{"formula": "silicon dangling bond back-bonded to three carbon atoms near the interface of Al2O3 with the (0001) face of 4H-SiC", "case": "0.8 Å into the 4H-SiC from interface 1, the Si face, (0001), of 4H-SiC against Al2O3, total charge 0, reaction: Si• + HCl → Si-Cl + H", "xc": "hybrid DFT (HSE06)", "remark": "one path at one site in one model; the start was held apart, and is no minimum; not checked against measurements", "E_IS relative to neutral DB + HCl(g) [eV]": 1.22}